Relaxed structures from a DFT study of P on Zn's site in MgZnSe2 (P-4m2)

They can include metastable forms and reference structures, such as a clean host or a free molecule. Learned potentials proposed many of the starting structures, and made any amorphous part.

A periodic cell (Mg12PSe24Zn11, net moment 1 μB), relaxed in r2SCAN+rVV10:
48
Lattice="-4.0806 -8.1612 -5.8158 4.0806 -8.1612 5.8158 -8.1612 4.0806 5.8158" pbc="T T T"
Mg -4.112 -8.129 -5.762
Zn -6.086 -6.132 -2.962
Se -6.13 -8.185 -1.56
Se -2.048 -12.331 -1.512
Se -2.056 -8.442 -1.518
Se -6.166 -4.097 -1.535
Se -2.081 -3.846 -1.497
Mg -0.016 -12.315 0.05
Mg -4.118 -8.212 -0.016
Mg -8.213 -4.167 -0.039
Mg -4.134 -4.087 -0.011
Mg -0.031 -4.106 -0.031
Se -4.113 -10.236 1.524
Se -0.034 -10.213 1.513
Se -8.16 -6.185 1.499
Se -4.083 -6.153 1.489
Se -0.029 -6.152 1.49
Se -8.064 -2.09 1.502
Se -4.052 -2.054 1.513
Se -0.002 -2.079 1.497
Se 0.068 -14.301 1.603
Zn -10.216 -6.316 2.835
Zn -6.152 -10.246 2.895
Zn -2.066 -10.218 2.902
Zn 2.002 -10.068 2.853
Zn -6.122 -6.17 2.886
Zn -2.052 -6.153 2.892
Zn 2.016 -6.15 2.879
Zn -6.025 -2.071 2.931
Zn -2.012 -2.069 2.897
P -9.657 -2.082 3.345
Se -6.178 -12.273 4.289
Se -6.161 -8.201 4.279
Se -2.077 -8.185 4.294
Se 2.018 -8.12 4.307
Se -6.119 -4.126 4.268
Se -2.045 -4.113 4.267
Se -6.138 -0.03 4.279
Mg -4.133 -8.158 5.799
Mg -0.031 -8.167 5.813
Mg -8.17 -4.118 5.786
Mg -4.078 -4.113 5.794
Mg -0.02 -4.114 5.811
Mg -4.077 -0.051 5.777
Se -4.099 -6.136 7.334
Se -0.021 -6.14 7.347
Se -4.103 -2.076 7.315
Zn -2.054 -6.146 8.717

A periodic cell (Mg24PSe48Zn23, net moment 1 μB), relaxed in r2SCAN+rVV10:
96
Lattice="0 8.1612 11.6317 8.1612 -12.2419 0 8.1612 12.2419 0" pbc="T T T"
Mg 8.151 -12.187 0.057
Mg 8.146 -8.203 0.054
Se 8.143 -6.087 1.5
Se 4.08 -2.073 1.521
Se 8.162 -2.032 1.513
Se 12.245 -2.029 1.516
Se 4.198 2.028 1.499
Se 8.217 2.044 1.504
Se 12.265 2.045 1.523
Se 4.073 6.147 1.531
Se 8.157 6.118 1.517
Se 12.235 6.111 1.516
Se 8.144 10.178 1.497
Se 8.257 -10.196 1.596
Zn 10.179 10.037 2.845
Zn 6.117 -6.117 2.899
Zn 10.172 -5.955 2.866
Zn 6.129 -2.048 2.897
Zn 10.204 -1.98 2.885
Zn 6.236 2.043 2.925
Zn 10.242 2.047 2.9
Zn 14.346 2.048 2.865
Zn 6.123 6.131 2.902
Zn 10.197 6.068 2.89
Zn 6.123 10.204 2.903
P 2.618 2.03 3.364
Se 6.115 -4.078 4.285
Se 10.196 -3.979 4.292
Se 6.135 -0.003 4.274
Se 10.206 0.03 4.29
Se 14.272 0.003 4.278
Se 6.122 4.085 4.277
Se 10.196 4.06 4.297
Se 14.261 4.085 4.279
Se 10.197 8.076 4.292
Se 6.113 8.165 4.289
Se 10.211 11.984 4.332
Se 2.029 4.347 4.351
Mg 8.153 -4.07 5.817
Mg 4.104 -0.022 5.818
Mg 8.171 -0.004 5.817
Mg 12.246 0 5.814
Mg 4.086 4.105 5.82
Mg 8.158 4.085 5.818
Mg 12.239 4.084 5.82
Mg 16.279 4.114 5.818
Mg 4.074 8.172 5.82
Mg 8.151 8.161 5.814
Mg 12.241 8.161 5.819
Mg 8.129 12.217 5.809
Se 8.16 -2.037 7.349
Se 4.071 2.038 7.318
Se 8.164 2.04 7.334
Se 12.236 2.038 7.346
Se 8.16 6.125 7.343
Se 12.247 6.125 7.349
Se 8.169 14.279 7.307
Se 8.145 -6.104 7.355
Se 4.087 6.143 7.361
Se 4.075 10.206 7.353
Se 8.144 10.195 7.356
Se 12.262 10.19 7.361
Zn 6.13 -2.041 8.749
Zn 10.197 -2.039 8.736
Zn 6.118 2.033 8.707
Zn 10.196 2.036 8.731
Zn 2.033 6.128 8.72
Zn 6.123 6.126 8.722
Zn 10.203 6.122 8.717
Zn 14.279 6.133 8.742
Zn 6.107 10.2 8.739
Zn 10.204 10.2 8.71
Zn 6.125 14.276 8.708
Zn 10.199 14.284 8.707
Se 6.124 0.012 10.105
Se 10.18 -0.001 10.121
Se 2.035 4.079 10.091
Se 6.109 4.077 10.081
Se 10.201 4.085 10.103
Se 14.279 4.07 10.088
Se 2.017 8.162 10.114
Se 6.103 8.16 10.12
Se 10.201 8.163 10.095
Se 14.289 8.163 10.123
Se 6.109 12.245 10.118
Se 10.2 12.244 10.087
Mg 4.078 4.055 11.607
Mg 8.144 4.098 11.604
Mg 12.246 4.098 11.619
Mg 4.048 8.103 11.61
Mg 8.162 8.161 11.617
Mg 12.242 8.177 11.626
Mg 8.166 12.249 11.618
Mg 12.242 12.233 11.619
Mg 4.052 12.289 11.624
Mg 8.151 16.311 11.609

A periodic cell (Mg12PSe24Zn11, charge +3), relaxed in HSE06:
48
Lattice="-4.0806 -8.1612 -5.8158 4.0806 -8.1612 5.8158 -8.1612 4.0806 5.8158" pbc="T T T"
P -2.053 -6.115 -2.904
Zn -6.283 -6.1 -2.715
Se -2.056 -7.989 -1.691
Se -2.055 -4.253 -1.666
Se -2.02 -12.236 -1.481
Se -6.124 -8.199 -1.545
Se -6.147 -4.015 -1.486
Mg -4.094 -12.214 -0.009
Mg -4.165 -8.102 0.027
Mg -8.228 -4.133 -0.029
Mg -4.163 -4.157 0.055
Se -4.048 -10.163 1.47
Se -0.046 -10.159 1.51
Se -8.137 -6.118 1.505
Se -4.102 -2.07 1.485
Se -0.058 -2.088 1.468
Se -4.062 -6.135 1.568
Se -0.01 -6.127 1.596
Se 0.172 -14.288 1.653
Se -8.354 -2.031 1.671
Zn -10.215 -6.361 2.695
Zn -6.11 -10.183 2.821
Zn -2.084 -10.142 2.918
Zn -6.112 -6.142 2.913
Zn -2.08 -2.096 2.906
Zn -2.048 -6.136 2.987
Zn -5.936 -2.056 3.09
Se -6.097 -12.209 4.231
Se -6.125 -8.186 4.259
Se 2.059 -8.162 4.349
Se -6.134 -4.118 4.311
Se -2.05 -4.082 4.311
Se -6.11 0.03 4.283
Se -2.065 -8.179 4.367
Mg -0.004 -8.159 5.834
Mg -8.1 -8.064 5.778
Mg -4.149 -8.075 5.78
Mg -4.072 -4.074 5.826
Mg -8.088 -0.1 5.837
Mg -4.069 -0.02 5.819
Mg -8.078 3.99 5.751
Mg -8.111 -4.003 5.854
Se -4.04 -6.119 7.346
Se 0.066 -6.102 7.315
Se -4.099 -2.041 7.332
Zn -6.113 -5.89 8.538
Zn -1.975 -6.098 8.699
Zn -6.091 -2.04 8.745

A periodic cell (Mg12PSe24Zn11, charge +2, net moment 1 μB), relaxed in HSE06:
48
Lattice="-4.0806 -8.1612 -5.8158 4.0806 -8.1612 5.8158 -8.1612 4.0806 5.8158" pbc="T T T"
P -2.045 -6.12 -2.892
Zn -6.205 -6.109 -2.792
Se -2.051 -8.131 -1.617
Se -2.051 -4.108 -1.6
Se -2.027 -12.243 -1.497
Se -6.122 -8.182 -1.537
Se -6.132 -4.043 -1.5
Mg -4.135 -8.139 0.018
Mg -8.199 -4.128 -0.023
Mg -4.13 -4.114 0.036
Se -4.063 -10.185 1.495
Se -0.028 -10.178 1.519
Se -8.144 -6.127 1.511
Se -4.061 -6.13 1.532
Se -0.012 -6.126 1.549
Se -4.106 -2.052 1.506
Se -0.034 -2.063 1.5
Se 0.097 -14.281 1.594
Se -8.264 -2.034 1.6
Zn -10.203 -6.254 2.792
Zn -6.117 -10.192 2.857
Zn -2.068 -10.167 2.913
Zn -6.105 -6.137 2.901
Zn -2.043 -6.13 2.949
Zn -2.068 -2.073 2.908
Zn -6.036 -2.05 3.015
Se -6.109 -12.221 4.262
Se -6.121 -8.175 4.273
Se -2.053 -8.172 4.334
Se 2.051 -8.152 4.33
Se -6.131 -4.106 4.297
Se -2.046 -4.083 4.298
Se -6.12 0.018 4.287
Mg -0.006 -8.157 5.829
Mg -8.122 -8.094 5.787
Mg -4.118 -8.094 5.79
Mg -4.075 -4.072 5.816
Mg -0.011 -4.066 5.811
Mg -8.13 -4.045 5.836
Mg -8.118 -0.045 5.833
Mg -4.076 -0.017 5.814
Mg -8.112 4.02 5.778
Se -4.059 -6.112 7.346
Se 0.044 -6.109 7.331
Se -4.093 -2.041 7.335
Zn -6.118 -5.987 8.626
Zn -2.003 -6.106 8.711
Zn -6.109 -2.038 8.728

A periodic cell (Mg12PSe24Zn11, charge +1), relaxed in HSE06 with forces of up to 0.11 eV/Å left:
48
Lattice="-4.0806 -8.1612 -5.8158 4.0806 -8.1612 5.8158 -8.1612 4.0806 5.8158" pbc="T T T"
Zn -6.143 -6.114 -2.809
P -2.008 -6.118 -2.811
Se -2.001 -12.31 -1.471
Se -2.053 -8.333 -1.541
Se -6.105 -8.179 -1.517
Se -6.113 -4.061 -1.485
Se -2.051 -3.923 -1.543
Mg -4.071 -12.245 0.008
Mg -4.087 -8.195 0.024
Mg -12.181 -4.121 0.022
Mg -8.18 -4.124 -0.002
Mg -4.081 -4.065 0.033
Mg 0.003 -4.079 0.007
Se -4.068 -10.219 1.54
Se 0.01 -10.187 1.546
Se -8.145 -6.148 1.513
Se -4.044 -6.13 1.502
Se 0.005 -6.133 1.502
Se 0.002 -2.061 1.54
Se -8.226 -2.027 1.541
Se -4.104 -2.031 1.544
Se 0.128 -14.273 1.607
Zn -6.122 -10.207 2.892
Zn -2.038 -10.188 2.924
Zn -10.18 -6.281 2.876
Zn -6.091 -6.133 2.878
Zn -2.017 -6.132 2.914
Zn -2.046 -2.06 2.914
Zn -6.102 -2.042 2.972
Se -6.109 -12.237 4.291
Se -6.105 -8.165 4.276
Se -2.026 -8.163 4.32
Se -6.129 -4.103 4.283
Se -2.021 -4.092 4.291
Se -6.13 0.011 4.295
Se 2.078 -8.103 4.355
Mg 0.012 -8.155 5.838
Mg -8.097 -8.115 5.824
Mg -4.09 -8.102 5.795
Mg -8.159 -4.1 5.812
Mg -4.069 -4.074 5.792
Mg -4.076 -0.02 5.804
Se -4.055 -6.095 7.337
Se -4.076 -2.049 7.326
Se 0.05 -6.117 7.36
Zn -2.012 -6.114 8.719
Zn -6.094 -5.963 8.691
Zn -6.107 -2.048 8.709

A periodic cell (Mg12PSe24Zn11, net moment 1 μB), relaxed in HSE06 with forces of up to 0.11 eV/Å left:
48
Lattice="-4.0806 -8.1612 -5.8158 4.0806 -8.1612 5.8158 -8.1612 4.0806 5.8158" pbc="T T T"
Zn -6.066 -6.105 -2.989
Se -2.045 -8.345 -1.561
Se -6.117 -8.165 -1.567
Se -2.049 -12.268 -1.506
Se -6.177 -4.071 -1.517
Se -2.065 -3.909 -1.549
Mg -4.106 -8.177 -0.03
Mg -8.22 -4.13 -0.004
Mg -4.123 -4.094 -0.031
Mg -0.041 -16.23 0.079
Mg -0.032 -12.31 0.075
Se -4.105 -10.196 1.52
Se -0.045 -10.17 1.492
Se -8.131 -6.158 1.504
Se -4.066 -6.136 1.489
Se -0.016 -6.13 1.527
Se 0.01 -2.07 1.456
Se -4.024 -2.049 1.482
Se 0.093 -14.268 1.623
Se -8.1 -2.057 1.583
Zn 1.986 -10.053 2.834
Zn -10.208 -6.272 2.805
Zn -6.135 -10.204 2.918
Zn -2.062 -10.191 2.913
Zn -6.095 -6.152 2.904
Zn -2.048 -6.138 2.918
Zn 2.027 -6.117 2.915
Zn -5.98 -2.051 2.925
Zn -1.984 -2.053 2.885
P -9.342 -2.049 3.602
Se -6.177 -12.23 4.32
Se -6.163 -8.169 4.313
Se -2.1 -8.168 4.331
Se 2.014 -8.12 4.318
Se -6.094 -4.101 4.278
Se -2.04 -4.085 4.281
Se -6.103 -0.009 4.285
Mg -4.153 -8.124 5.845
Mg -0.035 -8.135 5.822
Mg -8.161 -4.052 5.772
Mg -4.064 -4.073 5.813
Mg -0.016 -4.083 5.821
Mg -8.172 -0.049 5.768
Mg -4.049 -0.026 5.787
Se -4.093 -2.041 7.336
Se -4.091 -6.096 7.351
Se -0.028 -6.108 7.353
Zn -2.047 -6.103 8.751

A periodic cell (Mg12PSe24Zn11, charge -1), relaxed in HSE06:
48
Lattice="-4.0806 -8.1612 -5.8158 4.0806 -8.1612 5.8158 -8.1612 4.0806 5.8158" pbc="T T T"
Mg -4.146 -8.116 -5.719
Zn -6.122 -6.101 -3.002
Se -6.106 -8.17 -1.579
Se -2.04 -12.273 -1.511
Se -2.072 -8.493 -1.512
Se -6.189 -4.065 -1.523
Se -2.097 -3.782 -1.513
Mg -4.075 -12.236 0.006
Mg -8.099 -8.182 -0.014
Mg -4.092 -8.197 -0.036
Mg -4.118 -4.071 -0.044
Mg -0.045 -12.262 0.084
Mg -8.197 -4.075 0.053
Se -0.049 -10.071 1.413
Se 0.038 -2.175 1.37
Se -4.115 -10.201 1.546
Se -8.102 -6.152 1.514
Se -4.054 -6.134 1.476
Se -3.977 -2.038 1.487
Se -0.026 -14.265 1.551
Se 0.003 -6.134 1.585
Se -8.029 -2.056 1.661
Zn 1.93 -10.036 2.815
Zn -10.225 -6.291 2.774
Zn -1.908 -2.056 2.843
Zn -2.021 -10.186 2.882
Zn -6.069 -6.155 2.923
Zn -2.046 -6.137 2.932
Zn 2.047 -6.119 2.946
Zn -5.927 -2.042 2.932
Zn -6.131 -10.212 2.96
P -9.541 -2.057 3.562
Se -2.105 -8.174 4.339
Se 2.015 -8.117 4.317
Se -6.042 -4.101 4.285
Se -2.024 -4.072 4.286
Se -6.06 -0.006 4.306
Se -6.17 -12.231 4.369
Se -6.142 -8.168 4.352
Mg -8.196 -3.876 5.634
Mg -8.218 -0.237 5.63
Mg -0.027 -8.135 5.819
Mg -4.038 -4.079 5.835
Mg -4.13 -8.174 5.908
Se -0.087 -6.104 7.349
Se -4.105 -6.098 7.368
Se -4.074 -2.04 7.353
Zn -2.079 -6.101 8.782

A periodic cell (Mg12PSe24Zn11, charge -2, net moment 1 μB), relaxed in HSE06 with forces of up to 0.16 eV/Å left:
48
Lattice="-4.0806 -8.1612 -5.8158 4.0806 -8.1612 5.8158 -8.1612 4.0806 5.8158" pbc="T T T"
Zn -6.056 -6.116 -3.046
Se -6.076 -8.156 -1.6
Se -6.102 -4.094 -1.582
Se -2.075 -3.785 -1.558
Se -1.985 -12.277 -1.495
Se -2.062 -8.84 -1.4
P -2.061 -6.403 -1.301
Mg -4.005 -7.897 -0.107
Mg -0.115 -7.917 -0.112
Mg -4.027 -4.198 -0.076
Mg -4.04 -12.137 0.018
Mg -8.098 -4.001 0.008
Mg 0.013 -12.264 0.121
Mg -12.189 -4.032 0.074
Se 0.012 -2.183 1.343
Se -0.001 -10.059 1.432
Se -8.081 -6.158 1.425
Se -4.075 -10.059 1.499
Se -4.03 -2.087 1.475
Se 0.098 -14.287 1.576
Se -8.218 -2.068 1.571
Se -4.135 -6.064 1.678
Se 0.067 -6.094 1.662
Zn -10.192 -6.392 2.638
Zn -6.132 -2.041 2.756
Zn -1.959 -2.044 2.822
Zn -6.066 -10.18 2.921
Zn -2.003 -10.178 2.871
Zn -6.178 -6.105 3.025
Zn -2.024 -6.1 2.962
Se -6.104 -0.028 4.249
Se -6.091 -12.235 4.304
Se -2.031 -8.156 4.322
Se 2.105 -8.143 4.326
Se -6.147 -4.008 4.31
Se -2.006 -4.026 4.311
Se -6.129 -8.167 4.363
Mg -8.25 -0.248 5.639
Mg -4.029 -0.037 5.727
Mg 0.034 -8.175 5.813
Mg -4.08 -4.046 5.786
Mg -4.063 -8.251 5.884
Se -4.054 -6.093 7.282
Se -0.024 -6.087 7.294
Se -4.043 -2.025 7.335
Zn -6.139 -5.961 8.603
Zn -2.043 -6.109 8.727
Zn -6.044 -2.051 8.804

A periodic cell (Mg12PSe24Zn11, charge -3), relaxed in HSE06 with forces of up to 0.10 eV/Å left:
48
Lattice="-4.0806 -8.1612 -5.8158 4.0806 -8.1612 5.8158 -8.1612 4.0806 5.8158" pbc="T T T"
Mg -4.121 -8.131 -5.744
Zn -6.297 -6.102 -2.896
Zn -1.942 -10.16 -2.703
Se -2.014 -8.099 -1.489
Se -6.339 -4.087 -1.487
Se -2.14 -4.087 -1.465
Se -1.868 -12.272 -1.405
Se -6.152 -8.133 -1.418
Mg -3.978 -12.297 0.01
Mg -0.071 -8.222 0.041
Mg -4.006 -8.133 -0.017
Mg -0.168 -4.035 0.035
Mg -4.185 -3.95 -0.044
Mg -8.181 -8.055 0.11
Mg -8.515 -3.781 0.059
Se -7.12 -1.912 1.229
P -9.531 -1.928 1.371
Se -0.011 -10.277 1.546
Se -4.135 -10.22 1.485
Se 0.015 -6.115 1.525
Se -4.081 -6.026 1.453
Se -8.223 -5.935 1.483
Se -0.231 -14.384 1.621
Se 0.145 -2.039 1.598
Se -3.887 -2.023 1.657
Zn -6.156 -5.963 2.767
Zn -2.087 -10.25 2.9
Zn -6.185 -10.21 2.876
Zn -2.05 -6.111 2.868
Zn 1.969 -10.252 3.04
Zn 2.013 -6.104 3.003
Zn -1.854 -1.989 2.979
Zn -5.858 -1.979 3.217
Se -6.213 -8.041 4.031
Se -6.317 -12.308 4.15
Se -2.176 -8.142 4.219
Se -1.978 -4.092 4.331
Se 1.947 -8.158 4.353
Se -6.097 -4.102 4.403
Se -6.165 0.094 4.459
Mg -4.368 -8.3 5.772
Mg -0.178 -8.256 5.829
Mg -4.032 -4.136 5.863
Mg -7.803 -8.373 6.012
Se -4.24 -6.206 7.29
Se -0.169 -6.19 7.319
Se -4.162 -2.038 7.307
Zn -2.225 -6.199 8.652

A periodic cell (Mg12PSe24Zn11, charge +3), relaxed in DD-RSH-CAM with forces of up to 0.17 eV/Å left:
48
Lattice="-4.0806 -8.1612 -5.8158 4.0806 -8.1612 5.8158 -8.1612 4.0806 5.8158" pbc="T T T"
P -2.052 -6.114 -2.905
Zn -6.27 -6.097 -2.721
Se -2.057 -7.969 -1.695
Se -2.057 -4.273 -1.67
Se -2.016 -12.23 -1.464
Se -6.123 -8.198 -1.533
Se -6.15 -4.014 -1.467
Mg -4.092 -12.215 -0.009
Mg -4.162 -8.1 0.02
Mg -4.16 -4.157 0.049
Mg -8.229 -4.129 -0.021
Se -4.045 -10.16 1.45
Se -0.059 -2.092 1.449
Se -0.048 -10.156 1.491
Se -8.138 -6.117 1.492
Se -4.059 -6.135 1.549
Se -4.106 -2.074 1.467
Se -0.011 -6.127 1.577
Se 0.194 -14.288 1.657
Se -8.373 -2.031 1.674
Zn -10.217 -6.347 2.704
Zn -6.109 -10.183 2.818
Zn -2.084 -10.143 2.918
Zn -6.111 -6.143 2.913
Zn -2.081 -2.095 2.903
Zn -2.048 -6.139 2.989
Zn -5.949 -2.056 3.08
Se -6.098 -12.207 4.249
Se -6.125 -8.189 4.277
Se -6.134 -4.117 4.325
Se -2.048 -4.082 4.325
Se -6.11 0.03 4.297
Se -2.068 -8.183 4.388
Se 2.062 -8.167 4.366
Mg -0.004 -8.16 5.835
Mg -8.099 -8.068 5.784
Mg -4.15 -8.079 5.788
Mg -4.071 -4.076 5.826
Mg -8.116 -4.002 5.846
Mg -8.093 -0.101 5.829
Mg -4.068 -0.019 5.819
Mg -8.078 3.993 5.757
Se -4.043 -6.12 7.335
Se 0.074 -6.102 7.301
Se -4.102 -2.041 7.317
Zn -6.116 -5.904 8.548
Zn -1.973 -6.097 8.696
Zn -6.094 -2.041 8.751

A periodic cell (Mg12PSe24Zn11, charge +2, net moment 1 μB), relaxed in DD-RSH-CAM with forces of up to 0.16 eV/Å left:
48
Lattice="-4.0806 -8.1612 -5.8158 4.0806 -8.1612 5.8158 -8.1612 4.0806 5.8158" pbc="T T T"
P -2.045 -6.119 -2.896
Zn -6.194 -6.107 -2.796
Se -2.051 -8.106 -1.614
Se -2.052 -4.132 -1.596
Se -2.024 -12.238 -1.481
Se -6.122 -8.18 -1.524
Se -6.134 -4.042 -1.482
Mg -4.133 -8.137 0.013
Mg -8.201 -4.125 -0.018
Mg -4.128 -4.115 0.032
Se -4.061 -10.182 1.476
Se -0.029 -10.176 1.501
Se -8.144 -6.126 1.497
Se -4.059 -6.13 1.514
Se -0.014 -6.126 1.532
Se -4.109 -2.055 1.49
Se -0.035 -2.066 1.483
Se 0.119 -14.281 1.592
Se -8.286 -2.035 1.598
Zn -10.204 -6.243 2.797
Zn -6.116 -10.192 2.855
Zn -2.068 -10.168 2.914
Zn -6.104 -6.137 2.901
Zn -2.07 -2.072 2.906
Zn -2.043 -6.132 2.952
Zn -6.045 -2.05 3.009
Se -6.109 -12.22 4.279
Se -6.121 -8.177 4.29
Se 2.054 -8.157 4.346
Se -6.131 -4.105 4.31
Se -2.045 -4.083 4.312
Se -6.12 0.018 4.3
Se -2.056 -8.175 4.354
Mg -0.005 -8.157 5.83
Mg -8.12 -8.097 5.792
Mg -4.12 -8.097 5.796
Mg -4.075 -4.074 5.816
Mg -0.01 -4.067 5.811
Mg -8.132 -4.044 5.831
Mg -8.121 -0.047 5.828
Mg -4.075 -0.016 5.813
Mg -8.11 4.023 5.783
Se -4.06 -6.112 7.333
Se 0.05 -6.109 7.318
Se -4.095 -2.041 7.32
Zn -6.12 -5.997 8.63
Zn -2.002 -6.105 8.71
Zn -6.111 -2.039 8.732

A periodic cell (Mg12PSe24Zn11, charge +1), relaxed in DD-RSH-CAM:
48
Lattice="-4.0806 -8.1612 -5.8158 4.0806 -8.1612 5.8158 -8.1612 4.0806 5.8158" pbc="T T T"
Zn -6.135 -6.113 -2.807
P -2.007 -6.117 -2.806
Se -2 -12.313 -1.45
Se -2.053 -8.334 -1.534
Se -6.103 -8.182 -1.503
Se -6.114 -4.056 -1.47
Se -2.053 -3.922 -1.535
Mg -4.071 -12.244 0.009
Mg -4.085 -8.193 0.021
Mg -12.18 -4.122 0.02
Mg -8.181 -4.126 -0.003
Mg -4.081 -4.069 0.032
Mg 0 -4.082 0.006
Se -4.068 -10.217 1.522
Se 0.007 -10.187 1.533
Se -8.145 -6.148 1.499
Se -4.044 -6.133 1.489
Se 0.005 -6.135 1.49
Se -0.003 -2.062 1.525
Se -8.246 -2.028 1.531
Se -4.109 -2.033 1.526
Se 0.145 -14.272 1.598
Zn -6.122 -10.206 2.889
Zn -2.041 -10.186 2.925
Zn -10.183 -6.287 2.874
Zn -6.092 -6.131 2.879
Zn -2.018 -6.133 2.915
Zn -2.051 -2.062 2.914
Zn -6.106 -2.042 2.973
Se -6.108 -12.237 4.302
Se -6.103 -8.166 4.289
Se -2.027 -8.163 4.339
Se -6.128 -4.103 4.3
Se -2.02 -4.094 4.308
Se -6.132 0.012 4.31
Se 2.077 -8.101 4.375
Mg 0.012 -8.154 5.84
Mg -8.095 -8.112 5.823
Mg -4.09 -8.1 5.796
Mg -8.16 -4.099 5.811
Mg -4.067 -4.074 5.792
Mg -4.076 -0.019 5.802
Se -4.051 -6.096 7.324
Se 0.06 -6.115 7.343
Se -4.077 -2.048 7.308
Zn -2.005 -6.114 8.717
Zn -6.094 -5.959 8.689
Zn -6.106 -2.048 8.71

A periodic cell (Mg12PSe24Zn11, net moment 1 μB), relaxed in DD-RSH-CAM with forces of up to 0.18 eV/Å left:
48
Lattice="-4.0806 -8.1612 -5.8158 4.0806 -8.1612 5.8158 -8.1612 4.0806 5.8158" pbc="T T T"
Zn -6.06 -6.103 -2.986
Se -2.047 -8.319 -1.553
Se -6.118 -8.165 -1.554
Se -2.048 -12.263 -1.491
Se -6.18 -4.071 -1.5
Se -2.067 -3.936 -1.541
Mg -4.106 -8.174 -0.033
Mg -8.222 -4.126 0
Mg -4.124 -4.096 -0.033
Mg -0.038 -16.228 0.08
Mg -0.029 -12.312 0.077
Se 0.011 -2.068 1.442
Se -4.105 -10.194 1.503
Se -0.044 -10.172 1.479
Se -8.13 -6.156 1.49
Se -4.064 -6.136 1.473
Se -0.018 -6.13 1.509
Se -4.028 -2.051 1.466
Se 0.106 -14.268 1.615
Se -8.117 -2.058 1.574
Zn 1.988 -10.066 2.838
Zn -10.207 -6.259 2.808
Zn -6.134 -10.204 2.917
Zn -2.063 -10.191 2.914
Zn -6.094 -6.152 2.904
Zn -2.049 -6.14 2.919
Zn 2.026 -6.117 2.915
Zn -5.989 -2.051 2.922
Zn -1.986 -2.052 2.883
P -9.337 -2.049 3.59
Se -6.175 -12.228 4.335
Se -6.161 -8.169 4.328
Se -2.102 -8.169 4.349
Se 2.015 -8.125 4.332
Se -6.095 -4.101 4.292
Se -2.039 -4.085 4.295
Se -6.104 -0.01 4.299
Mg -4.156 -8.129 5.849
Mg -0.035 -8.136 5.823
Mg -8.162 -4.056 5.771
Mg -4.064 -4.074 5.813
Mg -0.015 -4.084 5.821
Mg -8.173 -0.046 5.767
Mg -4.049 -0.024 5.787
Se -4.09 -6.097 7.337
Se -0.025 -6.109 7.341
Se -4.093 -2.04 7.321
Zn -2.047 -6.102 8.752

A periodic cell (Mg12PSe24Zn11, charge -1), relaxed in DD-RSH-CAM with forces of up to 0.13 eV/Å left:
48
Lattice="-4.0806 -8.1612 -5.8158 4.0806 -8.1612 5.8158 -8.1612 4.0806 5.8158" pbc="T T T"
Mg -4.143 -8.116 -5.719
Zn -6.116 -6.099 -2.998
Se -6.107 -8.17 -1.565
Se -2.04 -12.267 -1.497
Se -2.073 -8.47 -1.505
Se -6.191 -4.064 -1.506
Se -2.098 -3.805 -1.506
Mg -4.075 -12.237 0.007
Mg -8.099 -8.18 -0.014
Mg -4.091 -8.194 -0.038
Mg -4.119 -4.072 -0.046
Mg -0.042 -12.262 0.085
Mg -8.199 -4.072 0.056
Se -0.048 -10.073 1.399
Se 0.039 -2.174 1.355
Se -0.015 -14.265 1.54
Se -4.115 -10.2 1.531
Se -8.1 -6.15 1.499
Se -4.054 -6.133 1.46
Se -3.985 -2.039 1.476
Se 0.002 -6.134 1.571
Se -8.045 -2.057 1.648
Zn 1.933 -10.048 2.816
Zn -10.223 -6.279 2.776
Zn -1.911 -2.056 2.842
Zn -2.021 -10.186 2.882
Zn -6.069 -6.155 2.923
Zn -2.048 -6.138 2.932
Zn 2.048 -6.118 2.946
Zn -5.94 -2.043 2.933
Zn -6.13 -10.211 2.961
P -9.538 -2.056 3.553
Se 2.015 -8.121 4.33
Se -6.041 -4.102 4.3
Se -2.023 -4.072 4.3
Se -6.059 -0.006 4.32
Se -6.167 -12.23 4.384
Se -6.141 -8.167 4.367
Se -2.106 -8.174 4.355
Mg -8.194 -3.878 5.633
Mg -8.216 -0.235 5.629
Mg -0.028 -8.136 5.821
Mg -4.037 -4.08 5.834
Mg -4.133 -8.178 5.911
Se -0.083 -6.104 7.338
Se -4.072 -2.04 7.338
Se -4.103 -6.1 7.352
Zn -2.078 -6.1 8.784

A periodic cell (Mg12PSe24Zn11, charge -2, net moment 1 μB), relaxed in DD-RSH-CAM with forces of up to 0.19 eV/Å left:
48
Lattice="-4.0806 -8.1612 -5.8158 4.0806 -8.1612 5.8158 -8.1612 4.0806 5.8158" pbc="T T T"
Zn -6.05 -6.116 -3.044
Se -6.076 -8.156 -1.585
Se -6.105 -4.095 -1.567
Se -1.985 -12.274 -1.478
Se -2.076 -3.798 -1.549
Se -2.062 -8.829 -1.393
P -2.06 -6.407 -1.316
Mg -4.005 -7.898 -0.109
Mg -0.114 -7.919 -0.114
Mg -4.029 -4.195 -0.077
Mg -4.04 -12.136 0.02
Mg -8.101 -4 0.009
Mg 0.017 -12.264 0.123
Mg -12.186 -4.031 0.075
Se 0.012 -2.181 1.329
Se 0 -10.06 1.419
Se -8.08 -6.157 1.408
Se -4.076 -10.059 1.487
Se -4.033 -2.085 1.464
Se 0.108 -14.286 1.566
Se 0.067 -6.093 1.648
Se -8.231 -2.068 1.563
Se -4.137 -6.063 1.664
Zn -10.191 -6.387 2.638
Zn -6.139 -2.042 2.757
Zn -1.957 -2.043 2.822
Zn -6.067 -10.18 2.922
Zn -2.003 -10.178 2.872
Zn -6.182 -6.104 3.025
Zn -2.025 -6.1 2.963
Se -6.091 -12.236 4.317
Se -2.032 -8.157 4.337
Se 2.105 -8.146 4.341
Se -6.144 -4.006 4.324
Se -2.005 -4.025 4.325
Se -6.103 -0.03 4.264
Se -6.128 -8.166 4.376
Mg -8.25 -0.246 5.638
Mg -4.028 -0.037 5.726
Mg 0.034 -8.175 5.814
Mg -4.078 -4.047 5.785
Mg -4.066 -8.253 5.885
Se -4.052 -6.094 7.266
Se -0.022 -6.087 7.282
Se -4.043 -2.025 7.319
Zn -6.137 -5.969 8.604
Zn -2.042 -6.111 8.728
Zn -6.043 -2.051 8.805
